## pyrite-type PtBi<sub>2</sub> [Pa-3, #205]
isotropic Eliashberg theory in PBEsol results
superconducting transition temperature from isotropic Eliashberg theory: 0.0 K
expt.: superconducting temperature 0.15 K (β)